HSE06 hybrid DFT gives ordered Sr$_{0.5}$Ca$_{0.5}$Al$_2$O$_4$ (Imm2, orthorhombic) a computed smallest valence-to-conduction band separation at the same k-point of 6.34 eV and a computed E$_g$ (with SOC) of 6.04 eV.